r2SCAN gives SnBaSb2S6 (No. 11) a density ρ of 4.43 g/cm3, an energy relative to competing phases of 114 meV atom⁻¹ and a cohesive energy E_c of 3.54 eV/atom.